Calculated properties

r2SCAN meta-GGA gives Cl at the Σ5 (310)[001] symmetric tilt grain boundary in fcc Cu (substituting for Cu, 1.24 solute atoms per nm²) a shortest Cl-Cu distance of 2.24 Å, a Bader charge of the Cl solute of -0.62 e and an expansion normal to the boundary, relative to the clean one of 0.11 Å.